Simulation summary

## diamond-cubic Ge [Fd-3m], C on Ge's site next to interstitial F, at the measured lattice, charge +1, Cs symmetry, atom: the defect's C, with 4 Ge as neighbours
r2SCAN results
maximum eigenvalue of the atom's 3×3 on-site Hessian block (all other atoms frozen): 14.1 eV/Å²
on-site force constant along the intermediate principal axis (all other atoms fixed): 12.0 eV/Å²
self-force constant along the softest principal axis with the rest of the lattice frozen: 10.0 eV/Å²

## monoclinic gallium(III) oxide, H_i–Li_Ga pair, charge 0, at a 4-fold site of Ga, C1 symmetry, atom: the defect's H, with 1 O as neighbours
r2SCAN results
remark: a nearby empty level may soften the modes too much
maximum eigenvalue of the atom's 3×3 on-site Hessian block (all other atoms frozen): 46.9 eV/Å²
on-site force constant along the intermediate principal axis (all other atoms fixed): 2.47 eV/Å²
self-force constant along the softest principal axis with the rest of the lattice frozen: 1.76 eV/Å²

## 4H-silicon carbide, complex of vanadium substituting for Si and P substituting for Si, 4H polytype, charge +1, C1 symmetry, atom: the defect's P, with 4 C as neighbours
r2SCAN results
maximum eigenvalue of the atom's 3×3 on-site Hessian block (all other atoms frozen): 31.6 eV/Å²
on-site force constant along the intermediate principal axis (all other atoms fixed): 29.9 eV/Å²
self-force constant along the softest principal axis with the rest of the lattice frozen: 29.3 eV/Å²

## boron nitride [F-43m], N_i defect, charge 0, D2 but nearly D2d symmetry, atom: the defect's N, with 1 N and 2 B as neighbours
r2SCAN results
maximum eigenvalue of the atom's 3×3 on-site Hessian block (all other atoms frozen): 87.7 eV/Å²
on-site force constant along the intermediate principal axis (all other atoms fixed): 56.8 eV/Å²
self-force constant along the softest principal axis with the rest of the lattice frozen: 14.3 eV/Å²

## hexagonal lanthana, V_La–Al_La pair, charge -3, C1 but nearly Cs symmetry, atom: the defect's Al, with 4 O and 1 La as neighbours
r2SCAN results
maximum eigenvalue of the atom's 3×3 on-site Hessian block (all other atoms frozen): 27.9 eV/Å²
on-site force constant along the intermediate principal axis (all other atoms fixed): 22.8 eV/Å²
self-force constant along the softest principal axis with the rest of the lattice frozen: 19.3 eV/Å²

## HZO [Pc], H_i–W_Hf pair, polar orthorhombic phase, Hf and Zr in alternate (001) planes, charge -2, C1 symmetry, atom: the defect's H, with 1 W, 2 O, 1 Zr and 1 Hf as neighbours
r2SCAN results
maximum eigenvalue of the atom's 3×3 on-site Hessian block (all other atoms frozen): 14.4 eV/Å²
on-site force constant along the intermediate principal axis (all other atoms fixed): 6.40 eV/Å²
self-force constant along the softest principal axis with the rest of the lattice frozen: 2.12 eV/Å²
harmonic ZPE(H) − ZPE(D): 73 meV

## HfO2 [Pca21], Mg on Hf's site next to N on O's site, charge +3, at a 3-fold site of O, C1 symmetry, atom: the defect's N, with 2 O, 1 Hf and 1 Mg as neighbours
r2SCAN results
maximum eigenvalue of the atom's 3×3 on-site Hessian block (all other atoms frozen): 55.3 eV/Å²
on-site force constant along the intermediate principal axis (all other atoms fixed): 50.8 eV/Å²
self-force constant along the softest principal axis with the rest of the lattice frozen: 9.87 eV/Å²

## hexagonal gallium(III) nitride, P_N–Mn_Ga pair, charge +1, Cs but nearly C3v symmetry, atom: the defect's P, with 1 Mn and 3 Ga as neighbours
r2SCAN results
maximum eigenvalue of the atom's 3×3 on-site Hessian block (all other atoms frozen): 19.2 eV/Å²
on-site force constant along the intermediate principal axis (all other atoms fixed): 17.9 eV/Å²
self-force constant along the softest principal axis with the rest of the lattice frozen: 17.8 eV/Å²

## zinc-blende indium(III) phosphide [F-43m], H_i–H_i pair, charge 0, D2d symmetry, atom: the other of the defect's two H, with 1 H as neighbours
r2SCAN results
maximum eigenvalue of the atom's 3×3 on-site Hessian block (all other atoms frozen): 32.7 eV/Å²
on-site force constant along the intermediate principal axis (all other atoms fixed): 1.59 eV/Å²
self-force constant along the softest principal axis with the rest of the lattice frozen: 0.27 eV/Å²
harmonic ZPE(H) − ZPE(D): 55 meV

## wurtzite beryllia, B_Be defect, charge -1, Cs symmetry, atom: the defect's B, with 3 O and 2 Be as neighbours
r2SCAN results
maximum eigenvalue of the atom's 3×3 on-site Hessian block (all other atoms frozen): 31.8 eV/Å²
on-site force constant along the intermediate principal axis (all other atoms fixed): 24.7 eV/Å²
self-force constant along the softest principal axis with the rest of the lattice frozen: 21.5 eV/Å²

## 2H-tungsten disulphide, H_i–Cl_S pair, 2H polytype, at the measured lattice, charge 0, Cs symmetry, atom: the defect's H, with 1 W and 1 Cl as neighbours
r2SCAN results
maximum eigenvalue of the atom's 3×3 on-site Hessian block (all other atoms frozen): 20.2 eV/Å²
on-site force constant along the intermediate principal axis (all other atoms fixed): 2.21 eV/Å²
self-force constant along the softest principal axis with the rest of the lattice frozen: 1.45 eV/Å²
harmonic ZPE(H) − ZPE(D): 67 meV

## carbon [Fd-3m], H_i–Mg_C pair, charge 0, Cs symmetry, atom: the defect's H, with 1 C and 1 Mg as neighbours
r2SCAN results
remark: may depend on the cell's size and k-points
maximum eigenvalue of the atom's 3×3 on-site Hessian block (all other atoms frozen): 47.8 eV/Å²
on-site force constant along the intermediate principal axis (all other atoms fixed): 5.12 eV/Å²
self-force constant along the softest principal axis with the rest of the lattice frozen: 4.16 eV/Å²
harmonic ZPE(H) − ZPE(D): 102 meV

## α-aluminum oxide, La_Al–C_Al pair, charge 0, C1 symmetry, atom: the defect's C, with 3 O as neighbours
r2SCAN results
maximum eigenvalue of the atom's 3×3 on-site Hessian block (all other atoms frozen): 55.7 eV/Å²
on-site force constant along the intermediate principal axis (all other atoms fixed): 38.4 eV/Å²
self-force constant along the softest principal axis with the rest of the lattice frozen: 22.4 eV/Å²

## CaF2 [Fm-3m], O on F's site next to interstitial F, charge 0, C3v symmetry, atom: the defect's O, with 1 F and 4 Ca as neighbours
r2SCAN results
remark: the ground state's spin is unsure; the defect has a further local mode, which wasn't calculated
maximum eigenvalue of the atom's 3×3 on-site Hessian block (all other atoms frozen): 26.5 eV/Å²
on-site force constant along the intermediate principal axis (all other atoms fixed): 5.00 eV/Å²
self-force constant along the softest principal axis with the rest of the lattice frozen: 4.97 eV/Å²

## bixbyite In2O3 [Ia-3], Ti on In's site next to interstitial O, charge +2, C1 symmetry, atom: the defect's O, with 1 O, 1 Ti and 1 In as neighbours
r2SCAN results
remark: further local modes may be missing
maximum eigenvalue of the atom's 3×3 on-site Hessian block (all other atoms frozen): 35.6 eV/Å²
on-site force constant along the intermediate principal axis (all other atoms fixed): 9.65 eV/Å²
self-force constant along the softest principal axis with the rest of the lattice frozen: 3.45 eV/Å²

## m-zirconium dioxide, N_O–Ga_Zr pair, charge +3, at a 3-fold site of O, C1 symmetry, atom: the defect's N, with 2 O, 1 Ga and 1 Zr as neighbours
r2SCAN results
maximum eigenvalue of the atom's 3×3 on-site Hessian block (all other atoms frozen): 50.4 eV/Å²
on-site force constant along the intermediate principal axis (all other atoms fixed): 32.9 eV/Å²
self-force constant along the softest principal axis with the rest of the lattice frozen: 9.16 eV/Å²

## rhombohedral perovskite LAO, H_i–V_Al pair, charge -2, C1 symmetry, atom: the defect's H, with 1 O and 4 La as neighbours
r2SCAN results
remark: the structure changed as it relaxed
maximum eigenvalue of the atom's 3×3 on-site Hessian block (all other atoms frozen): 42.5 eV/Å²
on-site force constant along the intermediate principal axis (all other atoms fixed): 1.78 eV/Å²
self-force constant along the softest principal axis with the rest of the lattice frozen: 1.69 eV/Å²
harmonic ZPE(H) − ZPE(D): 84 meV

## rock-salt magnesia, N_O–B_Mg pair, charge 0, Cs symmetry, atom: the defect's B, with 1 N, 2 O and 3 Mg as neighbours
r2SCAN results
maximum eigenvalue of the atom's 3×3 on-site Hessian block (all other atoms frozen): 42.6 eV/Å²
on-site force constant along the intermediate principal axis (all other atoms fixed): 27.7 eV/Å²
self-force constant along the softest principal axis with the rest of the lattice frozen: 18.3 eV/Å²

## zinc-blende ZnS [F-43m], S_Zn defect, charge 0, C3v symmetry, atom: the defect's S, with 3 S as neighbours
r2SCAN results
remark: the structure may be metastable in r2SCAN; the structure changed as it relaxed; may depend on the cell's size and k-points
maximum eigenvalue of the atom's 3×3 on-site Hessian block (all other atoms frozen): 7.55 eV/Å²
on-site force constant along the intermediate principal axis (all other atoms fixed): 4.17 eV/Å²
self-force constant along the softest principal axis with the rest of the lattice frozen: 4.13 eV/Å²

## zinc-blende GaP [F-43m], N on P's site next to Si on Ga's site, charge -1, Cs symmetry, atom: the defect's N, with 1 Si and 2 Ga as neighbours
r2SCAN results
maximum eigenvalue of the atom's 3×3 on-site Hessian block (all other atoms frozen): 27.2 eV/Å²
on-site force constant along the intermediate principal axis (all other atoms fixed): 15.9 eV/Å²
self-force constant along the softest principal axis with the rest of the lattice frozen: 2.69 eV/Å²

## wurtzite aluminum nitride [P6_3mc], Hf_Al–C_N pair, charge 0, C3v symmetry, atom: the defect's C, with 3 Al and 1 Hf as neighbours
r2SCAN results
maximum eigenvalue of the atom's 3×3 on-site Hessian block (all other atoms frozen): 26.3 eV/Å²
on-site force constant along the intermediate principal axis (all other atoms fixed): 23.7 eV/Å²
self-force constant along the softest principal axis with the rest of the lattice frozen: 23.6 eV/Å²

## c-silicon, Li_i–Al_Si pair, charge 0, C3v symmetry, atom: the defect's Al, with 4 Si and 1 Li as neighbours
r2SCAN results
maximum eigenvalue of the atom's 3×3 on-site Hessian block (all other atoms frozen): 17.0 eV/Å²
on-site force constant along the intermediate principal axis (all other atoms fixed): 9.06 eV/Å²
self-force constant along the softest principal axis with the rest of the lattice frozen: 8.90 eV/Å²

## rutile stannic oxide [P4_2/mnm], N_O–N_O pair, charge +2, C1 symmetry, atom: one of the defect's two N, with 1 N and 3 Sn as neighbours
r2SCAN results
maximum eigenvalue of the atom's 3×3 on-site Hessian block (all other atoms frozen): 47.3 eV/Å²
on-site force constant along the intermediate principal axis (all other atoms fixed): 14.0 eV/Å²
self-force constant along the softest principal axis with the rest of the lattice frozen: 4.67 eV/Å²